Calculated properties

Cs₂KFeF₆ double perovskite
functional: r2SCAN+U
electron density of states mass: 25 m_e
effective density of conduction states at 300 K: 3.2e+21 per cm³
distance to the next conduction band of its spin: 0.00 eV
distance to the conduction bottom of the other spin: 2.84 eV
hole mass: 6.0 m_e
hole density of states mass: 16 m_e

orthorhombic FeAsS (Pmn2₁)
functional: DFT-HSE06
calculated band gap: 0.0 eV
experiment: FeAsS (P21/c): band gap = 0.78 eV

monoclinic K₂AgPuCl₆ (P2₁/c)
functional: r2SCAN+U
calculated band gap: 2.0 eV

cubic Fe₂O₃ (Ia3̄)
functional: r2SCAN+U
electrons per atom (filled shells, Fe 3d): 5.6
band centre from the valence band top (filled shells, Fe 3d): -5.91 eV
electrons per atom (filled shells, O 2p): 5.2
band centre from the valence band top (filled shells, O 2p): -3.18 eV

monoclinic LiDyP₄O₁₂ (C2/c)
functional: DFT-r2SCAN
elastic constant (C44): 36.7 GPa
elastic constant (C55): 40.1 GPa
elastic constant (C66): 25.7 GPa
elastic constant (C15): 11.5 GPa
elastic constant (C25): 5.8 GPa
elastic constant (C35): 14.8 GPa

Tl2FeF6 (P-1)
functional: r2SCAN+U
volume: 16 Å³/atom

yellow-phase CsSnI₃ (Pnma)
functional: r2SCAN+rVV10
electron mass (along b): 0.24 m_e
electron mass (along a): 1.9 m_e
electron mass (along c): 21 m_e

Mg6Se5S (C2/m)
functional: DFT-r2SCAN
elastic constant (C11): 133 GPa
elastic constant (C12): 36.4 GPa
elastic constant (C13): 34.6 GPa
elastic constant (C22): 133 GPa
elastic constant (C23): 34.6 GPa
elastic constant (C33): 135 GPa

rhombohedral LaCoIr₂Ga₄ (R3̄m)
functional: DFT-r2SCAN
net magnetic moment: 0.0 μB/atom

Rb2NaTlBr4 (P2/m)
functional: r2SCAN+rVV10
volume: 36 Å³/atom

hexagonal LaMgAl₁₁O₁₉ (P6₃mc)
functional: DFT-r2SCAN
bulk modulus: 207 GPa

monoclinic C₁₂H₁₄Cl₂N₂Zn (C2/c)
functional: r2SCAN+rVV10
mean electron effective mass: 3.70 m_e

orthorhombic Sr₂Rh₂Ge (Fdd2)
functional: DFT-r2SCAN
mean Bader basin volume (Sr): 19.9 Å³
mean Bader basin volume (Rh): 26.9 Å³
mean Bader basin volume (Ge): 22.7 Å³

orthorhombic Sr₄BiNTe (Cmcm)
functional: r2SCAN+rVV10
elastic constant (C44): 19.9 GPa
elastic constant (C55): 38.3 GPa
elastic constant (C66): 19.5 GPa

tetragonal RbIn₄I₅ (I4/m)
functional: r2SCAN+rVV10
distance to the next valence band: 0.31 eV

La5InSn2 (I4/mcm)
functional: DFT-r2SCAN
volume: 34 Å³/atom